Simulation summary

orthorhombic iridium monosilicide (IrSi) (Pnma), suspended (100)-oriented film, 1.11 nm in thickness,, 12-atomic-layer slab, both surfaces Si-terminated, unrelaxed spacing of 1.00 Å to the subsurface Ir layer, T = 300 K, transport along [001] / DFT-r2SCAN (remark: not checked against measurements) / ballistic conductance per width (Fermi level shifted by -0.2 eV) 6.87 G₀/nm / ballistic conductance per width (Fermi level shifted by -0.1 eV) 7.08 G₀/nm / ballistic conductance per width (Fermi level shifted by +0.1 eV) 7.72 G₀/nm / ballistic conductance per width (Fermi level shifted by +0.2 eV) 8.22 G₀/nm
AlCpI adsorbed on Al-terminated Al3Ta(110) / rev-vdW-DF2 / net Bader charge on the adsorbate -0.48 e / work function change on adsorption (one adsorbate per 1.4 nm²) -0.25 eV / highest harmonic wavenumber of the adsorbate 3133 cm-1
rutile TiO2 with 1 Bi for Ti and 1 interstitial H in 8 formula units, lowest arrangement found, stress-free, space group P1, the ideal rutile cell's axes a ≤ b / DFT (LDA) (remark: not checked against measurements) / lattice constant a 4.601 Å / lattice constant b 4.779 Å / lattice constant c 3.006 Å / volume per formula unit 32.99 Å³ / largest deviation of a cell angle from 90° 3.4 degrees
atomic H adsorbed on Si-terminated C54-TiSi2(111) precovered with 3.7 N(CH3)2 per nm², 1.36 nm² cell / rev-vdW-DF2 (remark: this method missed its lab check on clean surfaces) / formation energy (against H2(g)) -0.42 eV / change in adsorption energy from the clean surface (positive if weaker) -0.15 eV
amorphous InGaZnO4, 24 In atoms, defect-free, quenched sample 4 / DFT-r2SCAN (remark: such values missed their lab check, which had only other elements; a learned potential made the glass) / mean size of the quadrupole coupling C_Q of ¹¹⁵In (over all) 186 MHz / mean size of the quadrupole coupling C_Q of ¹¹⁵In (over the 12 bonded to 5 O) 212 MHz / mean size of the quadrupole coupling C_Q of ¹¹⁵In (over the 10 bonded to 6 O) 156 MHz
an O vacancy near the interface of amorphous SiO2 on amorphous InGaZnO4 (model 2), 3.4 Å into the amorphous InGaZnO4 from interface 2, at a site bonded to 1 Ga + 1 In + 1 Zn / HISS (remark: one site in one model; includes a wider rearrangement of the stack; a lower structure may be missing; the same calculation in HSE06 missed its lab check) / effective correlation energy U (charge +1) -0.35 eV
breaking of the Si-O bond in a cluster model of SiO$_{2}$, Si(OH)F$_{2}$-OSiH$_{3}$, on reaction with NH$_{3}$ in the aqueous phase, 3 additional explicit H₂O, etchant at 1 mol L⁻¹, associative reaction path / PBE0-D3(BJ)/SMD//B3LYP-D4 (remark: this method missed its lab check) / Gibbs energy of the reactant complex relative to the separated reactants (25 °C) -10.5 kJ/mol / Gibbs energy of the first transition state relative to the separated reactants (Si-N forms, 25 °C) 34.6 kJ/mol / Gibbs energy of the first intermediate relative to the separated reactants (adduct, 25 °C) 6.7 kJ/mol / Gibbs energy of the second transition state relative to the separated reactants (Si-O forms, 25 °C) 44.8 kJ/mol / Gibbs energy of the second intermediate relative to the separated reactants (adduct, 25 °C) 28.3 kJ/mol / Gibbs energy of the third transition state relative to the separated reactants (3 H transfers, 25 °C) 55.9 kJ/mol
O-deficient, Mg-doped monoclinic Hf$_{0.5}$Zr$_{0.5}$O$_{2}$ (P21/c), 3.12% of cation sites holding Mg and 1.56% of O sites empty for charge neutrality, 0 GPa, Zr$_{16}$Hf$_{15}$MgO$_{63}$ quasirandom supercell, single configuration / DFT-r2SCAN / mean static permittivity (at fixed strain) 18.6 / lowest principal static permittivity (at fixed strain) 15.5 / middle principal static permittivity (at fixed strain) 19.4 / highest principal static permittivity (at fixed strain) 20.8